Calculated properties

thermal Ni ALD on Ni(111) with CpNi(allyl) dosed before HCOOH, doses: 10 Pa for 2 s then 100 Pa for 10 s, with 5 s purges by a mean-field microkinetic model on r²SCAN+rVV10//rev-vdW-DF2 (worse than guessing on published processes) (remark: this model missed its lab check; the model has no sink for the precursor's carbon, so any that stays limits growth; no growth of Ni, with solid C favoured; that may be false, as this functional puts deposition too far uphill) => net Ni loading per cycle at T = 100 °C 0.00 atoms/nm², net Ni loading per cycle at T = 200 °C 0.11 atoms/nm²